Simulation summary

[PBEsol ΔSCF on r²SCAN+rVV10 geometries] α-cristobalite SiO2(101) with 4.9 single silanols per nm², C atom (in C7H11HfO2; bonded to H, 2 C and Hf; one of 4 alike) of the adsorbed product of the step O-Hf(MeCp)2(OMe)* + H2O → O-Hf(MeCp)(OH)(OMe)* + MeCpH (earlier: Hf(MeCp)2Me(OMe) binds at O-H and loses Me as CH4), coverage 0.61 per nm² (remark: not checked against measurements; the product may have lower forms): core-level C 1s binding-energy shift (relative to C bonded to H, 2 C and Hf in gaseous Hf(MeCp)2Me(OMe), 1.42, 1.42 and 2.50 Å from its heavy neighbours) = 0.58 eV